Task: estimate the transition-state theory on HSE06-D3(BJ)//r2SCAN+rVV10 (no better than guessing on published processes) result for the initial uptake of SiH2Cl2 with no inhibitor on Si0.5Ge0.5(100)-(2×1), with one H on each dimer atom versus amorphous Al2O3 with 7.2 OH per nm² (precursor partial pressure 10 Pa) (remark: r2SCAN+rVV10 missed its lab check on sticking probabilities; first steps on ideal surfaces, not a film's selectivity; one patch of a glass that a learned potential made; the limits are for a further step that takes 1 s or no time; the slab has a lower form; this approach missed its lab check on selectivity; uptake on Al2O3 may be too high).
Answer: log10[r_uptake(H-terminated SiGe)/r_uptake(Al2O3)] at 400 °C (lower bound) -13.2, log10[r_uptake(H-terminated SiGe)/r_uptake(Al2O3)] at 500 °C (lower bound) -11.9, log10[r_uptake(H-terminated SiGe)/r_uptake(Al2O3)] at 600 °C (lower bound) -10.8, log10 relative uptake rate on H-terminated SiGe vs. Al2O3 at 400 °C (upper limit) -10.9, log10 relative uptake rate on H-terminated SiGe vs. Al2O3 at 500 °C (upper limit) -9.9 and log10 relative uptake rate on H-terminated SiGe vs. Al2O3 at 600 °C (upper limit) -9.0